Computed values

wurtzite AlN with 8.33% La on the cation sublattice, the La atoms occupying only every other basal plane, unstressed, Al44La4N48 simulation cell, collective (uniform) polarization switching through a layered hexagonal intermediate structure; r2SCAN (remark: the same calculation in r2SCAN+rVV10 missed its lab check; real films switch at far lower fields); intrinsic coercive field from the path's steepest slope (forward) 46.4 MV/cm; intrinsic coercive field from the path's steepest slope (backward) 46.2 MV/cm
polar orthorhombic (Pca21) HfO2 with La on 12.5% of the cation sites, Ti on 6.25% of the cation sites and compensating vacancies on 3.12% of the O sites, stress-free, one quasi-random Hf26La4Ti2O62 cell, uniform polarization reversal with oxygen crossing the cation planes, through Pbcm; PBEsol (remark: the same calculation in r2SCAN+rVV10 missed its lab check; the polar phase is strongly distorted; includes an atom's hop to another site; real films switch at far lower fields); intrinsic coercive field from the path's steepest slope (forward) 21.2 MV/cm; intrinsic coercive field from the path's steepest slope (backward) 17.1 MV/cm
Al-substituted polar orthorhombic Hf0.5Zr0.5O2 with Al on 6.25% of cation sites and 1.56% of the O sites vacant to compensate it, (001) epitaxial film, biaxial strain of -3%, alloy modelled by one Hf15Zr15Al2O63 SQS, spatially uniform switching where the spacer layers turn polar and the polar layers turn into spacers; PBEsol (remark: the same calculation in r2SCAN+rVV10 missed its lab check; real films switch at far lower fields); intrinsic coercive field from the path's steepest slope (forward) 9.4 MV/cm; intrinsic coercive field from the path's steepest slope (backward) 5.5 MV/cm
Al,Si-codoped polar orthorhombic (Pca2_1) HfO2 with Al on 6.25% and Si on 3.12% of the cation sites and compensating vacancies on 1.56% of the O sites, all stresses relaxed to zero, one SQS model Hf29Al2SiO63, homogeneous (not domain-wall) switching with polar and spacer layers swapped; r2SCAN (remark: the same calculation in r2SCAN+rVV10 missed its lab check; the saddle didn't fully converge; real films switch at far lower fields); intrinsic coercive field from the path's steepest slope (forward) 8.5 MV/cm; intrinsic coercive field from the path's steepest slope (backward) 5.4 MV/cm
Y-substituted polar orthorhombic Hf0.5Zr0.5O2 with Y on 6.25% of cation sites and 1.56% of the O sites vacant to compensate it, (001) epitaxial film, biaxial strain of -3%, alloy modelled by one Hf15Zr15Y2O63 SQS, spatially uniform switching where the spacer layers turn polar and the polar layers turn into spacers; PBEsol (remark: the same calculation in r2SCAN+rVV10 missed its lab check; real films switch at far lower fields); intrinsic coercive field from the path's steepest slope (forward) 9.9 MV/cm; intrinsic coercive field from the path's steepest slope (backward) 7.8 MV/cm
polar orthorhombic (Pca21) ZrO2 with Ta on 3.12% of the cation sites and N on 1.56% of the anion sites, all stresses relaxed to zero, one SQS model Zr31TaO63N, homogeneous (not domain-wall) switching with polar and spacer layers swapped; r²SCAN+rVV10 (remark: this method missed its lab check; another path to the same state is lower; real films switch at far lower fields); intrinsic coercive field from the path's steepest slope (forward) 15.6 MV/cm; intrinsic coercive field from the path's steepest slope (backward) 14.8 MV/cm
polar orthorhombic (Pca21) HfO2 with Ta on 3.12% of the cation sites and N on 1.56% of the anion sites, unstressed, one Hf31TaO63N SQS, uniform polarization inversion, polar → tetragonal → reversed polar; LDA (remark: the same calculation in r2SCAN+rVV10 missed its lab check; real films switch at far lower fields); intrinsic coercive field from the path's steepest slope (forward) 19.0 MV/cm; intrinsic coercive field from the path's steepest slope (backward) 19.3 MV/cm
wurtzite AlN with Sc on 41.7% of the cation sites, (0001) film at -2% biaxial strain, one quasi-random Al28Sc20N48 cell, uniform polarization reversal through the layered hexagonal structure; r2SCAN (remark: the same calculation in r2SCAN+rVV10 missed its lab check; real films switch at far lower fields); intrinsic coercive field from the path's steepest slope (forward) 27.7 MV/cm; intrinsic coercive field from the path's steepest slope (backward) 27.9 MV/cm
Mg-substituted polar orthorhombic ZrO2 with Mg on 3.12% of cation sites and 1.56% of the O sites vacant to compensate it, all stresses relaxed to zero, one SQS model Zr31MgO63, homogeneous (not domain-wall) switching with polar and spacer layers swapped; r2SCAN (remark: the same calculation in r2SCAN+rVV10 missed its lab check; real films switch at far lower fields); intrinsic coercive field from the path's steepest slope (forward) 8.7 MV/cm; intrinsic coercive field from the path's steepest slope (backward) 6.8 MV/cm
polar orthorhombic (Pca21) ZrO2 with Be on 3.12% of the cation sites and compensating vacancies on 1.56% of the O sites, stress-free, one quasi-random Zr31BeO63 cell, uniform polarization reversal with the polar and spacer layers swapping roles; LDA (remark: the same calculation in r2SCAN+rVV10 missed its lab check; real films switch at far lower fields); intrinsic coercive field from the path's steepest slope (forward) 6.7 MV/cm; intrinsic coercive field from the path's steepest slope (backward) 8.0 MV/cm
polar orthorhombic (Pca21) Hf0.5Zr0.5O2 with Mg on 3.12% of the cation sites and compensating vacancies on 1.56% of the O sites, (111) film at +1% biaxial strain, one quasi-random Zr16Hf15MgO63 cell, uniform polarization reversal with oxygen crossing the cation planes, through Pbcm; r2SCAN (remark: the same calculation in r2SCAN+rVV10 missed its lab check; real films switch at far lower fields); intrinsic coercive field from the path's steepest slope (forward) 17.2 MV/cm; intrinsic coercive field from the path's steepest slope (backward) 16.4 MV/cm
polar orthorhombic Hf0.5Zr0.5O2 (Pca2₁) with N on 3.12% of anion sites, charge-compensated by vacancies on 1.56% of O sites, all stresses relaxed to zero, one SQS model Hf16Zr16O61N2, homogeneous (not domain-wall) switching with polar and spacer layers swapped; LDA (remark: the same calculation in r2SCAN+rVV10 missed its lab check; real films switch at far lower fields); intrinsic coercive field from the path's steepest slope (forward) 11.9 MV/cm; intrinsic coercive field from the path's steepest slope (backward) 8.8 MV/cm